| Compound | Symmetry | Case | Method | Remark | Result |
|---|---|---|---|---|---|
| Fe-Pt-Pd-Cu compound FePtPdCu | I-4m2 | substitutional Ni impurity at the Pt site (NiPt), 1/8 substitution | DFT-r2SCAN | - | density of states within about 0.4 eV of the Fermi energy 0.409 states/eV per atom; spin polarization near the Fermi level -40.52 %; net magnetic moment of the simulation cell (spin only) 32.17 μ_B; maximum atom-resolved spin moment 3.454 μ_B |
| LaIr2Zn2B | P4/mmm, no. 123 | neutral Zn-on-B antisite, 24-site supercell, all Δμ = 0 relative to the elemental phases | DFT-PBEsol | - | energy of formation 2.24 eV |
| magnesium mercury zinc telluride (MgHg2Zn3Te6) | P3m1 | neutral Te vacancy (VTe) (site 5 of 6), 48-atom cell, chemical potentials of the pure elements | optB86b-vdW | doubtful: it includes the strain energy of another functional's geometry | energy of formation 1.46 eV |
| PuOF (plutonium(III) oxyfluoride) | P4/nmm | (100)-oriented surface, 9.8 Å thick | DFT-r2SCAN | - | electron affinity χ 1.78 eV |
| Fe-Rh-Zn-In compound FeRh4ZnIn2 | P4/mmm | neutral In vacancy (VIn) (site 1 of 2), 32-atom cell, chemical potentials of the pure elements | DFT-PBEsol | - | energy of formation 3.17 eV |
| Fe3Pt2 | - | (001) film, about 9 Å thick ({100} on the underlying cubic axes), with Ru for the outermost Fe | vdW-DF-cx+SOC | - | work function Φ 5.41 eV |
| niobium telluride (Nb3Te4) | P6_3/m | substitutional Cd impurity at the Nb site (CdNb), 1/18 substitution | DFT-PBEsol | - | ΔE_sub 1.84 eV |
| NpSbSe | P4/nmm | neutral Sb interstitial (Sb_{i}), 24-atom cell, chemical potentials of the pure elements | DFT-HSE06 | doubtful: it includes the strain energy of another functional's geometry | energy of formation 4.44 eV |
| Ta-W-Mn compound Ta2WMn | P4/mmm | (110)-oriented surface, 11.0 Å thick | WC | - | work function Φ 4.76 eV |
| PtSnS2Se2 | C2 | substitutional Ga impurity at the Sn site (GaSn), 12.5% Ga-doped | optB88-vdW | - | theoretical electronic gap between occupied and empty levels 0.000 eV |
| ordered BaSn0.5Ge0.5 | P2_1/m | neutral Ba vacancy (VBa) (next to 8 Ba, 3 Ge and 4 Sn), supercell size: 32 atoms | DFT-r2SCAN | - | average outward movement of the atoms coordinating the defect site -0.029 Å; largest atomic shift in the host crystal 0.167 Å |
| Sr-Ru-Ir-Ga compound SrRu2IrGa4 | R-3m | - | r²SCAN+SOC | - | density of states within about 0.4 eV of the Fermi energy 0.490 states/eV per atom |